We ran HSE06 on interstitial Sn in cuprite (red copper oxide) (in the energetically most favorable arrangement on its migration route) (remark: a rival form or path lies close; not checked against measurements) and found that its lowest principal value of the elastic dipole (positive if it expands the crystal) (charge +2, Fermi level at the valence band top) is 15.6 eV, its middle principal value of the elastic dipole (positive if it expands the crystal) (charge +2, Fermi level at the valence band top) is 15.9 eV and its highest principal value of the elastic dipole (positive if it expands the crystal) (charge +2, Fermi level at the valence band top) is 19.6 eV.